Relaxed structures from a DFT study of these cases:
- an O vacancy with added NH near the interface of amorphous HfO2 on amorphous Al2O3
- an O vacancy near the interface of amorphous HfO2 on amorphous Al2O3

They can include metastable forms and reference structures, such as a clean host or a free molecule. Learned potentials proposed many of the starting structures, and made any amorphous part.

A periodic cell (Al52HHf40NO157, charge -2), relaxed in r2SCAN:
251
Lattice="11 0 0 0 11 0 0 0 23.3476" pbc="T T T"
Al 7.755 5.727 0.019
Al 3.296 7.147 0.05
O 0.729 4.508 0.162
Hf 0.025 6.559 0.244
Hf 1.159 9.501 0.369
O 2.376 0.17 0.535
Hf 4.675 2.259 0.45
O 9.635 3.086 0.523
O 3.732 5.436 0.547
O 7.125 7.267 0.629
Hf 8.145 1.824 0.762
Hf 8.051 8.968 1.035
Hf 4.492 9.973 1.003
O 10.043 8.256 1.126
O 1.691 7.594 1.23
O 4.403 7.801 1.364
O 8.585 10.988 1.441
O 7.439 4.978 1.618
O 0.957 1.954 1.679
O 6.307 9.824 1.774
Hf 5.319 5.797 1.9
O 4.382 1.096 2.011
O 5.03 3.725 1.961
O 10.178 5.658 2.026
Hf 0.044 3.785 2.179
O 0.818 9.89 2.359
O 7.013 1.75 2.548
O 3.366 9.91 2.656
Hf 2.315 0.729 2.761
O 1.608 4.418 3.1
Hf 10.595 8.351 3.149
O 8.431 9.05 3.14
Hf 2.845 7.988 3.153
Hf 8.409 5.283 3.381
O 3.845 6.272 3.357
Hf 7.363 10.907 3.371
O 6.545 6.452 3.502
O 9.529 3.504 3.569
Hf 5.3 2.611 3.68
O 1.109 7.214 3.857
O 3.455 1.859 4.121
O 9.393 6.997 4.16
O 7.048 3.94 4.329
O 8.978 0.548 4.437
O 1.244 0.872 4.432
O 4.508 4.24 4.584
O 6.286 9.723 4.638
Hf 2.608 5.086 4.665
Hf 7.457 7.956 4.729
O 3.24 8.535 5.002
O 10.743 9.16 4.999
O 6.499 1.502 5.103
Hf 8.39 2.485 5.075
Hf 10.751 0.131 5.502
O 1.835 3.524 5.636
Hf 5.782 5.532 5.603
O 7.814 5.992 5.628
O 5.731 7.538 5.858
O 4.191 0.285 6.091
Hf 2.647 1.647 6.105
O 10.258 5.217 6.142
Hf 10.796 7.247 6.088
Hf 4.674 9.322 6.068
O 10.224 2.012 6.217
O 1.557 6.099 6.215
O 8.423 8.68 6.241
O 3.922 5.579 6.705
O 1.427 0.105 6.818
O 4.36 2.816 6.862
O 8.15 3.28 6.855
Hf 0.766 4.258 7.249
Hf 5.659 1.301 7.335
Hf 8.553 5.202 7.414
O 1.064 8.25 7.394
O 9.943 10.56 7.369
O 6.406 5.029 7.465
O 7.769 0.943 7.598
Hf 7.973 9.943 7.632
O 5.94 10.18 7.654
O 9.672 7.053 7.819
O 1.737 2.536 7.92
Hf 2.736 6.951 7.872
O 3.778 8.764 7.914
Hf 9.457 1.959 8.169
Hf 4.748 4.234 8.329
O 10.09 3.886 8.356
Hf 0.695 10.017 8.372
O 4.014 0.911 8.655
O 1.568 5.424 8.704
O 6.07 2.659 8.907
O 4.326 6.088 9.19
O 10.859 0.873 9.332
O 8.274 5.671 9.448
O 8.42 9.376 9.437
Hf 4.316 10.103 9.515
O 2.152 10.474 9.701
Hf 2.321 1.914 9.773
Hf 9.412 7.483 9.824
O 3.79 3.325 9.888
O 0.015 8.801 9.931
O 2.357 7.426 9.993
O 5.768 8.585 10.046
O 8.832 2.313 10.183
O 5.956 0.159 10.379
O 1.245 3.674 10.629
Hf 8.093 4.136 10.718
Hf 1.514 5.694 10.831
Hf 4.459 7.254 10.806
Hf 5.373 2.157 10.868
O 10.544 6.274 10.989
O 6.157 4.128 11.141
Hf 7.199 9.7 11.096
Hf 10.19 0.878 11.281
O 3.664 1.192 11.289
O 3.659 9.115 11.27
O 8.169 7.8 11.372
Hf 1.553 9.081 11.396
O 1.259 1.393 11.523
O 8.377 0.181 11.931
O 3.339 5.784 12.006
Al 0.786 3.126 12.249
O 5.849 6.555 12.188
O 10.885 10.19 12.169
O 1.384 7.375 12.445
N 8.782 4.61 12.471
Al 5.229 4.884 12.635
O 6.43 1.796 12.683
H 4.439 3.398 12.66
Al 10.047 5.882 12.708
Al 2.641 1.136 12.764
O 10.351 2.192 12.813
O 0.625 4.882 12.888
Al 7.331 7.347 12.921
O 6.758 9.119 12.992
O 2.091 10.347 13.15
O 2.104 2.844 13.409
Al 7.987 0.978 13.512
Al 2.6 6.585 13.531
O 4.066 0.627 13.779
O 8.918 6.925 13.762
Al 0.254 10.451 13.949
O 6.415 4.378 13.972
O 3.481 8.076 13.978
Al 8.13 4.13 14.106
Al 5.512 1.48 14.174
Al 3.477 9.927 14.289
O 9.494 0.132 14.396
O 4.393 5.64 14.354
O 8.431 2.451 14.457
O 6.774 0.295 14.671
Al 1.481 4.026 14.669
Al 6.71 9.508 14.741
O 0.812 1.001 14.843
Al 10.189 1.983 14.816
O 6.595 7.356 14.75
O 0.327 9.059 14.926
O 1.959 5.761 15.023
Al 4.794 7.388 14.962
O 10.76 3.784 15.191
Al 5.27 4.394 15.286
O 5.017 9.392 15.326
O 5.149 2.605 15.565
Al 8.309 7.231 15.589
O 8.384 5.043 15.713
O 8.188 9.108 15.665
O 2.977 10.698 15.835
Al 2.099 1.233 16.036
O 2.29 3.1 15.995
Al 9.171 10.582 16.195
O 9.962 6.939 16.271
Al 10.214 5.088 16.39
Al 0.052 8.338 16.431
O 9.835 1.395 16.499
O 4.201 7.114 16.609
Al 2.286 6.176 16.793
O 5.763 4.853 16.934
Al 4.275 10.174 17.001
O 1.586 7.787 17.212
Al 5.528 2.226 17.307
O 0.734 5.344 17.298
Al 7.574 4.814 17.353
O 7.359 6.923 17.375
O 10.359 9.774 17.36
O 7.983 0.102 17.537
O 7.211 2.878 17.478
O 5.33 0.527 17.588
Al 8.586 1.779 17.591
O 2.477 1.472 17.745
Al 5.595 7.432 17.68
Al 2.451 3.306 17.779
O 9.523 4.403 17.946
O 3.146 5.047 17.913
O 5.497 9.148 17.892
O 2.933 9.985 18.244
O 4.389 3.056 18.483
Al 4.842 4.881 18.506
Al 6.71 10.331 18.507
Al 2.045 8.59 18.693
O 1.088 3.463 18.96
Al 0.117 4.993 18.998
O 7.553 5.134 19.142
O 5.236 6.531 19.134
Al 10.602 10.358 19.054
O 9.173 2.075 19.201
Al 7.966 7.003 19.203
Al 2.639 0.446 19.259
O 7.583 8.909 19.344
O 0.801 0.563 19.517
O 9.667 6.888 19.493
Al 8.747 3.854 19.612
O 0.545 8.953 19.558
O 1.063 6.216 19.953
O 2.953 7.911 20.013
O 6.661 0.398 20.074
Al 0.908 2.221 20.194
O 2.668 1.937 20.311
O 5.263 4.426 20.312
O 9.408 10.741 20.302
Al 3.892 3.163 20.417
Al 10.948 7.541 20.428
Al 8.218 1.258 20.493
O 10.202 4.247 20.566
O 3.729 10.621 20.561
O 7.738 3.006 20.828
Al 2.631 6.287 20.8
Al 5.713 6.112 20.948
O 7.206 7.066 20.92
O 2.905 4.504 21.142
Al 7.226 8.806 21.074
Al 3.943 8.867 21.163
Al 5.249 0.285 21.251
O 5.009 2.222 21.438
O 5.63 9.376 21.512
Al 6.321 3.499 21.635
O 4.3 6.953 21.722
O 0.433 2.402 21.916
Al 9.547 10.608 22.047
O 0.053 8.075 22.14
O 8.496 1.009 22.262
Al 10.348 3.876 22.358
O 6.423 5.125 22.368
O 8.355 9.322 22.369
O 1.917 6.352 22.458
O 9.417 5.547 22.746
O 3.099 8.951 22.821
Al 2.479 4.555 22.923
O 0.06 10.928 22.852
O 5.148 0.369 23.038
Al 1.321 1.558 23.286
O 6.586 2.735 23.283
O 2.806 2.793 23.251

A periodic cell (Al52HHf40NO157, charge -2), relaxed in r2SCAN:
251
Lattice="11 0 0 0 11 0 0 0 23.3476" pbc="T T T"
Al 7.771 5.744 0.01
Al 3.315 7.148 0.032
O 0.742 4.513 0.16
Hf 0.042 6.558 0.255
Hf 1.181 9.489 0.335
O 2.395 0.166 0.527
Hf 4.688 2.278 0.45
O 9.648 3.089 0.511
O 3.748 5.438 0.544
O 7.124 7.272 0.64
Hf 8.159 1.832 0.782
Hf 8.053 8.967 1.04
Hf 4.494 9.986 0.983
O 10.036 8.24 1.141
O 1.727 7.599 1.193
O 4.412 7.806 1.357
O 8.588 10.995 1.481
O 7.449 4.986 1.609
O 0.956 1.947 1.666
O 6.306 9.834 1.765
Hf 5.328 5.812 1.892
O 4.385 1.115 2.009
O 5.039 3.742 1.974
O 10.165 5.647 2.027
Hf 0.033 3.776 2.165
O 0.831 9.88 2.339
O 7.014 1.76 2.591
O 3.383 9.916 2.647
Hf 2.294 0.715 2.741
O 1.607 4.442 3.049
Hf 2.84 7.995 3.113
Hf 10.587 8.389 3.158
O 8.405 9.046 3.155
Hf 8.405 5.288 3.359
O 3.852 6.284 3.368
Hf 7.343 10.901 3.364
O 9.507 3.495 3.545
O 6.553 6.468 3.496
Hf 5.255 2.614 3.685
O 1.092 7.224 3.76
O 3.407 1.852 4.095
O 9.374 6.997 4.192
O 7.04 3.982 4.34
O 1.176 0.867 4.401
O 8.905 0.57 4.504
O 4.464 4.233 4.603
Hf 2.554 5.117 4.636
O 6.25 9.743 4.649
Hf 7.407 7.964 4.748
O 3.163 8.544 4.985
O 10.707 9.185 5.003
Hf 8.336 2.525 5.082
O 6.423 1.566 5.169
Hf 10.701 0.145 5.51
O 1.771 3.514 5.548
Hf 5.702 5.553 5.62
O 7.71 6.062 5.724
O 5.655 7.564 5.842
Hf 4.596 9.322 6.047
O 4.138 0.292 6.062
Hf 2.562 1.635 6.054
O 10.065 5.139 6.112
O 1.381 6.077 6.121
Hf 10.617 7.204 6.068
O 10.231 2.096 6.221
O 8.424 8.719 6.23
O 3.793 5.623 6.687
O 1.379 0.056 6.787
O 4.202 2.8 6.845
O 8.058 3.226 6.898
Hf 0.592 4.155 7.091
Hf 5.542 1.318 7.32
O 0.936 8.246 7.361
O 9.859 10.684 7.418
O 6.234 4.98 7.477
Hf 8.398 5.162 7.475
Hf 7.89 9.955 7.631
O 7.64 0.955 7.738
O 5.85 10.165 7.655
O 1.634 2.487 7.837
Hf 2.535 6.989 7.838
O 9.591 7.006 7.789
O 3.701 8.732 7.899
Hf 9.413 1.877 8.177
Hf 4.49 4.253 8.307
O 9.966 3.868 8.412
Hf 0.668 10.027 8.39
O 1.457 5.317 8.505
O 3.889 0.814 8.61
O 5.684 2.695 8.954
O 0.019 0.874 9.316
O 4.227 6.079 9.256
O 8.372 9.308 9.377
O 8.297 5.665 9.485
Hf 4.319 9.992 9.489
Hf 2.325 1.78 9.64
O 2.155 10.391 9.729
O 3.058 3.71 9.828
Hf 9.429 7.429 9.802
O 2.083 7.327 9.905
O 10.94 8.86 9.939
O 5.772 8.56 10.11
O 8.96 2.156 10.169
O 6.012 0.121 10.341
Hf 1.682 5.343 10.549
O 0.396 3.687 10.712
Hf 9.122 4.199 10.687
O 10.611 6.144 10.839
Hf 5.788 2.081 10.946
Hf 4.506 7.138 10.904
O 7.059 3.785 11.059
Hf 7.264 9.668 11.109
O 3.852 1.491 11.201
O 3.587 8.953 11.198
Hf 10.296 0.879 11.279
O 8.294 7.834 11.401
Hf 1.477 8.959 11.391
O 1.4 1.466 11.47
O 8.446 0.161 11.949
O 3.124 6.014 11.95
H 4.846 3.725 12.022
O 6.08 6.404 12.08
O 10.952 10.204 12.179
Al 0.812 3.125 12.338
Al 6.189 4.645 12.316
N 9.17 4.752 12.604
Al 2.81 1.173 12.661
O 0.92 7.442 12.676
O 6.534 1.748 12.819
Al 10.4 6.162 12.75
O 10.454 2.1 12.874
Al 7.458 7.349 12.945
O 0.929 4.915 12.968
O 6.773 9.08 12.978
O 2.164 10.369 13.087
O 2.243 2.826 13.385
Al 2.339 6.598 13.486
Al 8.118 0.923 13.587
O 4.199 0.551 13.662
O 9.019 7.057 13.815
O 3.432 8.014 13.928
O 6.704 4.356 13.971
Al 0.366 10.47 13.965
Al 8.459 4.145 14.157
Al 5.612 1.333 14.267
Al 3.508 9.893 14.251
O 9.589 0.088 14.446
O 8.567 2.429 14.494
O 4.465 5.562 14.462
O 6.893 0.196 14.731
Al 1.618 4.07 14.658
O 6.621 7.36 14.745
Al 6.738 9.396 14.762
O 0.894 1.015 14.872
Al 10.302 1.957 14.886
Al 4.755 7.262 14.918
O 0.487 9.112 14.986
O 1.994 5.817 15.085
O 10.867 3.783 15.2
Al 5.443 4.378 15.209
O 5.017 9.358 15.282
O 5.275 2.579 15.528
Al 8.409 7.234 15.607
O 8.234 9.082 15.711
O 8.524 5.066 15.754
O 3.088 10.772 15.785
Al 2.189 1.274 16.032
O 2.398 3.128 15.989
Al 9.221 10.553 16.229
O 10.072 6.952 16.297
Al 10.34 5.107 16.421
Al 0.147 8.352 16.456
O 9.927 1.373 16.552
O 4.224 7.128 16.626
Al 2.407 6.207 16.821
O 5.865 4.823 16.914
Al 4.339 10.179 16.958
Al 5.616 2.247 17.298
O 0.851 5.332 17.333
O 1.651 7.789 17.254
Al 7.662 4.833 17.361
O 7.428 6.92 17.374
O 10.409 9.754 17.394
O 7.307 2.88 17.489
O 8.053 0.103 17.571
O 5.399 0.539 17.559
Al 8.665 1.771 17.62
Al 5.654 7.44 17.645
O 2.536 1.502 17.745
Al 2.515 3.341 17.776
O 5.565 9.159 17.842
O 9.627 4.428 17.983
O 3.231 5.062 17.969
O 2.994 10.005 18.208
O 4.474 3.055 18.478
Al 4.941 4.883 18.489
Al 6.748 10.345 18.504
Al 2.114 8.617 18.704
O 1.167 3.459 18.984
Al 0.203 4.976 19.013
O 5.334 6.543 19.118
Al 10.657 10.36 19.073
Al 2.701 0.459 19.237
O 9.234 2.09 19.234
O 7.623 5.142 19.151
Al 7.991 7.022 19.218
O 7.582 8.921 19.363
O 0.861 0.567 19.513
O 9.68 6.984 19.542
Al 8.814 3.87 19.628
O 0.631 8.982 19.599
O 1.094 6.235 19.962
O 3.026 7.906 19.999
O 6.7 0.419 20.08
Al 0.976 2.212 20.201
O 2.735 1.931 20.321
O 5.321 4.438 20.306
O 9.454 10.75 20.318
Al 3.949 3.174 20.397
Al 10.998 7.57 20.444
Al 8.259 1.272 20.511
O 3.787 10.616 20.538
O 10.261 4.279 20.58
Al 2.673 6.283 20.785
O 7.805 3.029 20.863
Al 5.751 6.119 20.946
O 7.242 7.07 20.953
O 2.955 4.505 21.139
Al 7.255 8.81 21.091
Al 3.994 8.869 21.157
Al 5.287 0.301 21.251
O 5.056 2.24 21.441
Al 6.365 3.509 21.642
O 5.669 9.39 21.551
O 4.338 6.956 21.723
O 0.462 2.403 21.91
Al 9.571 10.613 22.059
O 0.103 8.105 22.169
O 8.507 1.002 22.287
Al 10.374 3.881 22.352
O 6.436 5.129 22.38
O 1.941 6.346 22.442
O 8.388 9.324 22.386
O 9.436 5.564 22.749
O 3.125 8.959 22.801
Al 2.497 4.558 22.912
O 0.079 10.945 22.866
O 5.155 0.392 23.038
Al 1.335 1.554 23.278
O 6.609 2.743 23.303
O 2.817 2.796 23.253

A periodic cell (Al52HHf40NO157, charge +4), relaxed in r2SCAN:
251
Lattice="11 0 0 0 11 0 0 0 23.3476" pbc="T T T"
Al 3.325 7.143 0.023
O 0.762 4.482 0.137
Hf 0.085 6.522 0.21
Hf 1.208 9.447 0.339
Hf 4.707 2.266 0.436
O 9.682 3.082 0.509
O 2.456 0.115 0.603
O 3.782 5.436 0.55
O 7.112 7.226 0.644
Hf 8.195 1.827 0.796
Hf 4.521 9.988 1.002
O 10.115 8.222 1.14
Hf 8.109 8.897 1.055
O 1.794 7.571 1.196
O 4.417 7.817 1.36
O 8.594 10.95 1.468
O 7.533 4.965 1.567
O 0.957 1.87 1.668
Hf 5.438 5.79 1.765
O 6.337 9.771 1.774
O 5.117 3.733 1.941
O 4.473 1.11 2.03
Hf 0.069 3.709 2.079
O 10.257 5.67 2.05
O 0.982 9.757 2.401
Hf 2.343 0.658 2.742
O 7.171 1.774 2.71
O 1.746 4.315 2.845
O 3.555 9.902 2.837
Hf 2.987 7.965 3.066
Hf 10.779 8.146 3.106
O 8.463 8.976 3.142
Hf 8.477 5.253 3.305
Hf 7.397 10.833 3.275
O 4.054 6.297 3.405
O 9.556 3.466 3.507
O 6.653 6.475 3.462
Hf 5.275 2.59 3.639
O 1.342 7.009 3.62
O 3.434 1.806 4.096
O 9.476 6.946 4.207
O 7.063 3.978 4.302
O 1.212 0.825 4.397
Hf 2.535 5.119 4.387
O 8.928 0.45 4.482
O 4.449 4.181 4.533
Hf 7.494 7.946 4.698
O 6.388 9.75 4.726
Hf 8.366 2.43 4.927
O 10.833 9.031 4.944
O 6.401 1.595 5.217
O 3.154 8.237 5.266
Hf 10.739 0.018 5.402
Hf 5.717 5.565 5.368
O 1.802 3.549 5.477
O 7.8 6.01 5.641
O 5.76 7.575 5.808
O 1.294 6.101 5.892
Hf 2.567 1.653 5.993
Hf 4.695 9.346 5.995
O 4.13 0.273 6.108
O 10.242 1.978 6.08
O 10.081 5.168 6.185
Hf 10.361 7.236 6.163
O 8.6 8.538 6.291
O 3.876 5.657 6.553
O 1.417 0.038 6.782
O 4.234 2.792 6.8
O 8.157 3.127 6.816
Hf 0.756 4.277 7.01
Hf 2.599 7.175 7.092
Hf 5.621 1.339 7.207
O 6.285 5.003 7.291
Hf 8.35 5.038 7.313
O 0.757 8.197 7.375
O 9.897 10.626 7.383
O 7.688 0.849 7.635
Hf 7.904 9.87 7.593
O 5.864 10.129 7.626
O 1.647 2.533 7.819
O 3.652 8.785 7.847
Hf 9.464 1.766 7.975
Hf 4.62 4.268 8.135
O 9.334 6.766 8.113
O 10.145 3.829 8.311
O 1.728 5.543 8.325
Hf 0.71 10.041 8.336
O 3.992 0.963 8.73
O 5.919 2.765 8.843
O 0.034 0.862 9.34
O 4.254 5.96 9.419
O 8.439 9.38 9.402
Hf 4.316 10.073 9.397
Hf 2.209 1.759 9.636
O 3.416 3.525 9.667
O 7.829 5.005 9.708
O 2.174 10.475 9.711
O 8.951 2.226 9.928
Hf 9.571 7.63 9.898
O 5.795 8.564 9.982
O 0.136 8.774 9.951
Hf 2.411 5.306 10.203
Hf 9.893 3.997 10.312
O 5.911 0.115 10.362
O 1.033 3.782 10.479
O 2.341 7.34 10.46
Hf 5.398 2.081 10.723
N 7.872 4.605 10.883
O 10.344 6.001 10.894
Hf 4.481 7.375 10.88
Hf 7.219 9.716 11.078
Hf 10.194 0.921 11.296
O 3.622 1.497 11.275
H 6.346 4.342 11.342
O 3.717 9.254 11.26
O 8.318 7.834 11.434
O 5.375 4.097 11.458
Hf 1.608 9.062 11.454
O 1.24 1.493 11.648
O 8.293 0.302 11.735
O 10.208 2.911 12.009
O 10.95 10.171 12.087
Al 0.961 3.259 12.217
O 3.404 5.801 12.19
O 5.906 6.676 12.194
O 6.406 1.952 12.577
Al 10.644 6.205 12.664
Al 2.705 1.219 12.788
Al 5.098 5.223 12.837
O 0.931 7.485 12.816
Al 7.421 7.309 12.934
O 0.776 4.89 13.018
O 6.903 9.123 12.985
O 2.094 10.406 13.219
Al 8.05 1.332 13.27
O 8.917 6.017 13.303
O 2.287 2.959 13.377
Al 2.411 6.644 13.533
O 9.842 0.854 13.584
O 4.18 0.642 13.692
O 6.502 4.515 13.878
O 3.457 8.085 13.929
Al 0.284 10.698 13.866
Al 5.602 1.533 14.131
O 8.601 2.847 14.173
Al 8.225 4.551 14.177
Al 3.568 9.972 14.269
O 7.005 0.477 14.518
O 4.506 5.679 14.497
Al 1.57 4.085 14.715
O 6.784 7.263 14.719
Al 6.812 9.714 14.655
O 0.881 1.201 14.856
Al 10.207 2.152 14.87
Al 4.857 7.477 14.972
O 2.017 5.824 15.073
O 5.139 9.4 15.178
O 10.754 9.655 15.182
O 10.828 3.849 15.263
Al 5.473 4.463 15.338
O 5.262 2.68 15.492
O 8.166 9.193 15.665
O 8.394 5.178 15.848
O 3.07 10.756 15.8
O 2.402 3.162 16.007
Al 8.16 7.362 15.954
Al 2.188 1.307 16.054
O 9.954 7.075 16.107
O 9.618 1.238 16.268
Al 10.256 5.194 16.431
Al 9.291 10.425 16.376
Al 0.047 8.455 16.47
O 4.261 7.225 16.626
Al 2.338 6.262 16.823
O 5.883 4.878 16.994
O 1.616 7.918 17.133
Al 4.276 10.278 17.079
Al 5.553 2.279 17.276
O 0.743 5.508 17.327
O 7.267 2.841 17.423
Al 7.669 4.675 17.438
O 5.379 0.596 17.52
O 7.335 7.108 17.508
O 8.038 -0.001 17.639
Al 8.564 1.67 17.594
O 10.348 9.682 17.612
O 2.55 1.505 17.751
Al 2.569 3.345 17.8
Al 5.568 7.531 17.797
O 9.588 4.396 17.94
O 3.208 5.124 17.917
O 5.483 9.242 17.943
O 2.921 10.044 18.243
O 4.434 3.108 18.458
Al 4.902 4.922 18.533
Al 6.756 10.307 18.623
Al 2.083 8.623 18.704
O 1.171 3.506 18.92
Al 0.198 5.02 19.009
O 9.18 2.06 19.168
O 7.644 5.13 19.164
O 5.299 6.549 19.201
Al 10.681 10.359 19.225
Al 2.671 0.485 19.29
Al 7.987 7.005 19.308
O 0.841 0.626 19.53
O 9.704 6.937 19.512
O 7.555 8.884 19.469
Al 8.844 3.839 19.64
O 0.668 8.984 19.688
O 1.117 6.25 19.954
O 3.058 7.902 19.954
O 6.699 0.432 20.109
Al 0.973 2.289 20.193
O 2.729 1.975 20.314
O 5.361 4.411 20.314
Al 3.969 3.177 20.436
O 9.449 10.757 20.392
Al 8.278 1.255 20.539
O 10.316 4.23 20.544
Al -0.001 7.552 20.458
O 3.784 10.635 20.555
Al 2.69 6.295 20.784
O 7.869 3.031 20.909
Al 5.73 6.092 21.008
O 7.262 7.007 21.045
O 2.982 4.516 21.137
Al 7.241 8.763 21.191
Al 3.982 8.88 21.152
Al 5.293 0.29 21.276
O 5.069 2.231 21.471
O 5.656 9.379 21.582
Al 6.397 3.48 21.663
O 4.327 6.961 21.74
O 0.473 2.381 21.914
Al 9.584 10.612 22.131
O 0.115 8.081 22.177
O 8.518 0.995 22.325
Al 10.4 3.847 22.33
O 1.953 6.325 22.443
O 8.419 9.29 22.427
O 6.386 5.092 22.451
O 9.475 5.537 22.716
O 3.121 8.956 22.8
Al 2.525 4.537 22.915
O 0.126 10.936 22.897
O 5.181 0.374 23.062
Al 1.352 1.504 23.274
O 6.644 2.706 23.325
O 2.827 2.766 23.254
Al 7.807 5.736 23.293
